DFT results

Calculations on a CeTiGe(0 0 1) slab (I4/mmm) (slab thickness = 7.9 Å) with GAM yield a D(E) averaged from about 0.2 eV below to about 0.2 eV above EF of 3.353 states/eV per atom, a spin polarization near the Fermi level of 53.23 % and a largest on-site spin moment of 1.242 μB. With AM05, we obtain for O on the F site (O_F) (site 1 of 3) in CaPdF5 (C2/c) (with 10% oxygen) a total spin magnetic moment of the cell of 1 μB and a largest on-site spin moment of 0.614 μB. Calculations on a (101)-cut slab of Ca3La4 (~11 Å thick ({771} of the parent cubic lattice), outermost Ca replaced by Ba) with DFT-HSE06 yield a work function of 2.61 eV. With HISS, we obtain for Ag4In5 (C2/m) a D(E) averaged from about 0.2 eV below to about 0.2 eV above EF of 0.260 states/eV per atom. Calculations on a Ta2RuNiSi2(11-20) slab (R3m) (slab thickness = 6.1 Å) with r2SCAN+rVV10 yield a surface energy of 2.84 J m⁻². Calculations on Sc2Zn2O5 (P-3m1) with r2SCAN+D3(BJ)-ATM yield a direction-averaged hole mass mh (harmonic mean) of 1.321 m_0. Calculations on a Sr2Bi3(0 0 1) slab (Pnna) (slab thickness = 9.9 Å) with HSEsol yield a work function of 3.21 eV. Calculations on F on the O site (F_O) (next to 1 Nb) in Mg3Nb2O8 (C2/m) (1 out of 16) with PBEsol+DMFT yield a largest paramagnetic-state d-shell local moment at long times of 0.882 μB and an instantaneous d-shell moment (maximum over sites) of 1.502 μB. Calculations on the (10-10) surface of TaMo5 (P-3m1) (3.9 Å film) with r2SCAN+D3(BJ)-ATM+SOC yield a D(E) averaged from about 0.2 eV below to about 0.2 eV above EF of 1.023 states/eV per atom. With DFT-HSE06, we obtain for MgCo2O3 (Immm) (remark: not the ground state) a total magnetic moment per atom of 1.00 μB/atom. Calculations on a neutral Ge-on-Se antisite defect (Ge_Se) in La5GeSe4 (I4/m) (30-atom cell, chemical potentials of the pure elements) with r2SCAN+SOC (remark: doubtful: it includes the strain energy of another functional's geometry) yield an energy of formation of 2.19 eV. With MACE-MPA-0 (machine-learned potential), we obtain for Pb5SnS6 (P2/m) a volume of 26.9 Å³ per atom.